DFT results

transition-state theory on rev-vdW-DF2//r2SCAN+rVV10 predicts that the reaction HfCp(NMe2)3 → Hf(C5H5)(NMe2)2* + NMe2* (HfCp(NMe2)3 = (cyclopentadienyl)tris(dimethylamido)hafnium) at a full inhibitor layer of HCOOH (bound by HCOOH → CHO2* + ½ H2; 7.4 per nm²), less one molecule per cell, on clean W(110) (supercell area 1.48 nm², p_gas = 10 Pa) (remark: not checked against measurements; from a constrained structure, not a true saddle; the final products' energy is unknown; the inhibitors move aside, over an unknown barrier; with estimated vibrations) has a log10 of the net turnover frequency in s⁻¹ at 150 °C, neglecting competing reactions of -41.9, a log10 of the net turnover frequency in s⁻¹ at 250 °C, neglecting competing reactions of -35.2 and a log10 of the net turnover frequency in s⁻¹ at 350 °C, neglecting competing reactions of -30.7.

transition-state theory on optB88-vdW//r2SCAN+rVV10 predicts that the reaction O-H* + Hf(MeCp)2Me(OMe) → O-Hf(MeCp)2(OMe)* + CH4 (Hf(MeCp)2Me(OMe) = methoxo(methyl)bis(methylcyclopentadienyl)hafnium) on a-WO3 surface (4.1 OH nm⁻²) representing the native oxide of tungsten (supercell area 1.46 nm², p_gas = 10 Pa) (remark: r2SCAN+rVV10 missed its lab check on sticking probabilities; an approximate top, which may be no true saddle; one patch of a glass that a learned potential made) has a log10 of the net turnover frequency in s⁻¹ at 150 °C, neglecting competing reactions of 4.1, a log10 of the net turnover frequency in s⁻¹ at 250 °C, neglecting competing reactions of 4.1, a log10 of the net turnover frequency in s⁻¹ at 350 °C, neglecting competing reactions of 4.0 and a log10 of the net turnover frequency in s⁻¹ at 450 °C, neglecting competing reactions of 3.9.

transition-state theory on r2SCAN+rVV10 predicts that the reaction MoCl5 → MoCl4* + Cl* at a full inhibitor layer of acetic acid (bound by AcOH → C2H3O2* + ½ H2; 7.6 per nm²) on clean Ru(0001) (supercell area 1.57 nm², p_gas = 10 Pa) (remark: not checked against measurements; a product has no bond to the surface, and might desorb; each molecule is taken to wait as the bound ion; the adsorbed precursor is ionized, so this holds only at about one per cell; the inhibitors move aside, over an unknown barrier; the product can fall back, so it assumes a further step that takes 1 s; with estimated vibrations) has a log10 of the net turnover frequency in s⁻¹ at 250 °C, neglecting competing reactions of -12.9, a log10 of the net turnover frequency in s⁻¹ at 400 °C, neglecting competing reactions of -11.7 and a log10 of the net turnover frequency in s⁻¹ at 550 °C, neglecting competing reactions of -12.1.

transition-state theory on optB88-vdW//r2SCAN+rVV10 gives the reaction F* + BuSH → SBu* + HF (BuSH = butanethiol) on amorphous Si3N4 with 4.3 F and 4.3 NH per nm² (1.16 nm² cell, gas at 10 Pa) (remark: r2SCAN+rVV10 missed its lab check on sticking probabilities; its edge-sharing tetrahedra may be unusually reactive; one patch of a glass that a learned potential made; the slab has a lower form) a log10 of the net turnover frequency in s⁻¹ at 150 °C, neglecting competing reactions of -13.2, a log10 of the net turnover frequency in s⁻¹ at 250 °C, neglecting competing reactions of -10.9, a log10 of the net turnover frequency in s⁻¹ at 350 °C, neglecting competing reactions of -9.4 and a log10 of the net turnover frequency in s⁻¹ at 450 °C, neglecting competing reactions of -8.2.

transition-state theory on r2SCAN+rVV10 predicts that the reaction [C6H5N]H* + AlMe3 → [C6H5N]AlMe2* + CH4 (AlMe3 = trimethylaluminium) at a full inhibitor layer of aniline (bound by aniline + OH* → C6H6N* + H2O; 4.5 per nm²) on OH-terminated amorphous Al2O3 (7.2 OH nm⁻²) (supercell area 1.11 nm², p_gas = 10 Pa) (remark: not checked against measurements; one patch of a glass that a learned potential made; the slab has a lower form; with estimated vibrations) has a log10 of the net turnover frequency in s⁻¹ at 150 °C, neglecting competing reactions of -22.0, a log10 of the net turnover frequency in s⁻¹ at 250 °C, neglecting competing reactions of -18.5 and a log10 of the net turnover frequency in s⁻¹ at 350 °C, neglecting competing reactions of -16.1.

transition-state theory on rev-vdW-DF2//r2SCAN+rVV10 predicts that the reaction Hacac → C5H7O2* + H* (Hacac = acetylacetone (enol)) on AlN(0001) with 0.75 ML NH2 + 0.25 ML NH3 on the surface Al atoms (supercell area 1.00 nm², p_gas = 10 Pa) (remark: this method missed its lab check on sticking probabilities; from a constrained structure, not a true saddle; the polar slab has an unscreened field; the product can fall back, so it assumes a further step that takes 1 s; with estimated vibrations) has a log10 of the net turnover frequency in s⁻¹ at 150 °C, neglecting competing reactions of -8.3, a log10 of the net turnover frequency in s⁻¹ at 250 °C, neglecting competing reactions of -9.2, a log10 of the net turnover frequency in s⁻¹ at 350 °C, neglecting competing reactions of -9.8 and a log10 of the net turnover frequency in s⁻¹ at 450 °C, neglecting competing reactions of -10.2.

transition-state theory on rev-vdW-DF2//r2SCAN+rVV10 predicts that the reaction Mo(cht)(CO)3 → C10H7MoO3* + H* (by C-H scission, on the surface's metal atoms; Mo(cht)(CO)3 = tricarbonyl(cycloheptatriene)molybdenum) at a full inhibitor layer of acetic acid (bound by AcOH → C2H3O2* + ½ H2; 5.6 per nm²), less one molecule per cell, on clean (100)-oriented TiN surface (supercell area 1.78 nm², p_gas = 10 Pa) (remark: not checked against measurements; assumes that the H is carried off; with estimated vibrations) has a log10 of the net turnover frequency in s⁻¹ at 150 °C, neglecting competing reactions of -21.7, a log10 of the net turnover frequency in s⁻¹ at 250 °C, neglecting competing reactions of -18.1 and a log10 of the net turnover frequency in s⁻¹ at 350 °C, neglecting competing reactions of -15.7.

transition-state theory on rev-vdW-DF2//r2SCAN+rVV10 predicts that the reaction O-H* + Hf(NMe2)4 → O-Hf(NMe2)3* + HNMe2 (Hf(NMe2)4 = tetrakis(dimethylamido)hafnium) at a full inhibitor layer of (dimethylamino)trimethylsilane (bound by SiMe3(NMe2) + H* → SiC3H9* + C2H7N; 3.4 per nm²) on OH-terminated amorphous InGaZnO4 (6.9 OH nm⁻²) (supercell area 1.16 nm², p_gas = 10 Pa) (remark: not checked against measurements; a surface atom is drawn up, over an unknown barrier; an unconfirmed saddle; one patch of a glass that a learned potential made; the slab has a lower form; with estimated vibrations) has a log10 of the net turnover frequency in s⁻¹ at 150 °C, neglecting competing reactions of -31.1, a log10 of the net turnover frequency in s⁻¹ at 250 °C, neglecting competing reactions of -26.3 and a log10 of the net turnover frequency in s⁻¹ at 350 °C, neglecting competing reactions of -23.0.

transition-state theory on rev-vdW-DF2//r2SCAN+rVV10 gives the reaction butanal → C4H7O* + H* (by C-H scission) on Cu2O(100) model of the Cu native oxide, with 5.6 bridging OH sites per nm² (supercell area 1.43 nm², p_gas = 10 Pa) (remark: this method missed its lab check on sticking probabilities; a by-product's leaving isn't counted; the product can fall back, so it assumes a further step that takes 1 s; with estimated vibrations) a log10 of the net turnover frequency in s⁻¹ at 150 °C, neglecting competing reactions of -14.0, a log10 of the net turnover frequency in s⁻¹ at 250 °C, neglecting competing reactions of -14.1, a log10 of the net turnover frequency in s⁻¹ at 350 °C, neglecting competing reactions of -14.1 and a log10 of the net turnover frequency in s⁻¹ at 450 °C, neglecting competing reactions of -14.2.

transition-state theory on rev-vdW-DF2//r2SCAN+rVV10 predicts that the reaction C4H9S* → C4H8 + S* + H* at a full inhibitor layer of butanethiol (bound by BuSH + OH* → C4H9S* + H2O; 3.3 per nm²) on OH-terminated amorphous HfO2 (6.7 OH nm⁻²) (lateral cell area: 1.19 nm²) (remark: r2SCAN+rVV10 missed its lab check on layers' densities and losses; one patch of a glass that a learned potential made; with estimated vibrations) has a log10 of the net turnover frequency in s⁻¹ at 150 °C, neglecting competing reactions of -9.6, a log10 of the net turnover frequency in s⁻¹ at 250 °C, neglecting competing reactions of -5.4, a log10 of the net turnover frequency in s⁻¹ at 350 °C, neglecting competing reactions of -2.5 and a log10 of the net turnover frequency in s⁻¹ at 450 °C, neglecting competing reactions of -0.4.

transition-state theory on rev-vdW-DF2//r2SCAN+rVV10 predicts that the reaction Mo(PhEt)2 → C16H19Mo* + H* (by C-H scission; Mo(PhEt)2 = bis(ethylbenzene)molybdenum) at a full inhibitor layer of 3-hexyne (bound by hexyne → C6H9* + ½ H2; 3.3 per nm²), less one molecule per cell, on clean Mo(110) (supercell area 1.54 nm², p_gas = 10 Pa) (remark: not checked against measurements; a structure isn't fully relaxed; assumes that the H is carried off; with estimated vibrations) has a log10 of the net turnover frequency in s⁻¹ at 150 °C, neglecting competing reactions of -0.2, a log10 of the net turnover frequency in s⁻¹ at 250 °C, neglecting competing reactions of -0.6 and a log10 of the net turnover frequency in s⁻¹ at 350 °C, neglecting competing reactions of -0.8.

transition-state theory on r2SCAN+rVV10 gives the reaction OH* + aniline → NHPh* + H2O on model SiOCH: methylated a-SiO2, 2.8 Si-CH3 nm⁻², 1.4 OH nm⁻² (supercell area 1.45 nm², p_gas = 10 Pa) (remark: this method missed its lab check on sticking probabilities; one patch of a glass that a learned potential made; the slab may have a lower form; with estimated vibrations) a log10 of the net turnover frequency in s⁻¹ at 150 °C, neglecting competing reactions of -11.3, a log10 of the net turnover frequency in s⁻¹ at 250 °C, neglecting competing reactions of -9.5, a log10 of the net turnover frequency in s⁻¹ at 350 °C, neglecting competing reactions of -8.2 and a log10 of the net turnover frequency in s⁻¹ at 450 °C, neglecting competing reactions of -7.3.

transition-state theory on rev-vdW-DF2//r2SCAN+rVV10 gives the reaction [C6H13S]* + Ru(EtCp)2 → EtCp* + [C6H13S]Ru(EtCp) (Ru(EtCp)2 = bis(ethylcyclopentadienyl)ruthenium) at a full inhibitor layer of hexanethiol (bound by HexSH → C6H13S* + ½ H2; 6.1 per nm²) on clean Cu(111) (supercell area 1.48 nm², p_gas = 10 Pa) (remark: not checked against measurements; a structure isn't fully relaxed; an inhibitor lifts off the surface, over an unknown barrier; from a constrained structure, not a true saddle; its electronic state is in doubt; the final products' energy is unknown; with estimated vibrations) a log10 of the net turnover frequency in s⁻¹ at 150 °C, neglecting competing reactions of -75.2, a log10 of the net turnover frequency in s⁻¹ at 250 °C, neglecting competing reactions of -60.9 and a log10 of the net turnover frequency in s⁻¹ at 350 °C, neglecting competing reactions of -51.2.

transition-state theory on HSE06-D3(BJ)//r2SCAN+rVV10 predicts that the reaction N-H* + GeH4 → N-GeH3* + H2 on a-Si2N2O with mixed termination (1.7 NH2 + 3.4 OH + 3.4 NH per nm²) (supercell area 1.18 nm², p_gas = 10 Pa) (remark: r2SCAN+rVV10 missed its lab check on sticking probabilities; its edge-sharing tetrahedra may be unusually reactive; one patch of a glass that a learned potential made; the slab has a lower form; with estimated vibrations) has a log10 of the net turnover frequency in s⁻¹ at 150 °C, neglecting competing reactions of -17.2, a log10 of the net turnover frequency in s⁻¹ at 250 °C, neglecting competing reactions of -13.8, a log10 of the net turnover frequency in s⁻¹ at 350 °C, neglecting competing reactions of -11.4 and a log10 of the net turnover frequency in s⁻¹ at 450 °C, neglecting competing reactions of -9.7.

transition-state theory on optB88-vdW//r2SCAN+rVV10 predicts that the reaction [C2H3O2]* + HfCl4 → Cl* + [C2H3O2]HfCl3* at a full inhibitor layer of acetic acid (bound by AcOH + OH* → C2H3O2* + H2O; 3.9 per nm²), less one molecule per cell, on OH-terminated amorphous Ta2O5 (4.7 OH nm⁻²) (supercell area 1.27 nm², p_gas = 10 Pa) (remark: not checked against measurements; from a constrained structure, not a true saddle; in the adsorbed product the ligand only bridges to the surface; one patch of a glass that a learned potential made; the product can fall back, so it assumes a further step that takes 1 s; the slab has a lower form; with estimated vibrations) has a log10 of the net turnover frequency in s⁻¹ at 150 °C, neglecting competing reactions of -0.5, a log10 of the net turnover frequency in s⁻¹ at 250 °C, neglecting competing reactions of -0.4 and a log10 of the net turnover frequency in s⁻¹ at 350 °C, neglecting competing reactions of -0.4.

transition-state theory on r2SCAN+rVV10 predicts that the reaction Si-H* + Si3H8 → Si-SiH(SiH3)2* + H2 on Si(100)-(2×1), with one H on each dimer atom (1.18 nm² cell, gas at 10 Pa) (remark: this method missed its lab check on sticking probabilities; with estimated vibrations) has a log10 of the net turnover frequency in s⁻¹ at 150 °C, neglecting competing reactions of -23.6, a log10 of the net turnover frequency in s⁻¹ at 250 °C, neglecting competing reactions of -19.0, a log10 of the net turnover frequency in s⁻¹ at 350 °C, neglecting competing reactions of -15.9 and a log10 of the net turnover frequency in s⁻¹ at 450 °C, neglecting competing reactions of -13.6.